formula & space group & case & method & remark & isotropic component of the ¹⁷⁷Hf hyperfine tensor [MHz] & ¹⁷⁷Hf anisotropic hyperfine parameter b (A∥ = a + 2b) [MHz] \\
\hline
monoclinic HfO2 & P21/c & interstitial Ag, charge 0, spin 1/2, about C1 symmetry, nucleus: Hf with 7 O at 2.06 to 2.27 Å and 1 Ag at 2.75 Å, 2.75 Å from the atom with the most spin & hybrid DFT (HSE06) & hardly checked against measurements for such a metal; this charge is never the stable one; the orbital term is left out, and may be large; the isotropic part lacks core polarization & 5.67 & 4.59 \\